Task: estimate the HSE06-D3(BJ)//r2SCAN+rVV10 result for the reaction SiH2Cl2(g) → SiHCl2* + H* (dissociative adsorption; SiHCl2 goes to the Sn atom and H to the Ge atom) at the two atoms of one dimer (bare Ge and bare Sn) on otherwise H-passivated Ge(001)-2×1 surface (2.56 nm² supercell) (remark: not checked against measurements).
Answer: adsorption energy prior to reaction, negative for binding -0.61 eV and product energy referenced to the separated reactants, at the energetically preferred site found -1.69 eV

Q: What does HSE06 ΔSCF on r2SCAN geometries give for an In atom (neighbours O at 2.07, 2.12, 2.16, 2.33 and 2.40 Å; H at 1.81 Å; nearest metal Ga at 3.01 Å; 1.81 Å from the defect) at an O vacancy holding one H (charge -1; as H on metal; the missing O was bonded to 2 In and 1 Ga; nearest metals Ga at 1.5 Å, In at 1.8 Å, In at 2.3 Å, Ga at 3.0 Å and Ga at 3.3 Å) in a-InGaO (In:Ga = 1:1) (remark: not checked against measurements; a learned potential made the glass; it may ionize in a larger cell; metals trap two of the electrons, and in HSE06 such forms are almost never as stable as charge +1; without the cell's charged background, about 0.2 eV higher per unit of positive charge)?
A: The In 3d core-level shift (CLS) from the mean In binding energy in the pristine film is -0.67 eV.